Compound & Method & d(ad–Ir), shortest, most stable site [Å] & Adatom z coordinate at its ground-state site, with the clean surface's topmost atom at z = 0 [Å] & Bader charge at the most stable site [e] & abs(m$_s$) of the adatom from Hirshfeld partitioning, lowest-energy adsorption site [μ_B] \\
\hline
F monomer on Ir(111) & r²SCAN+rVV10 & 1.95 & 2.00 & -0.60 & 0.00 \\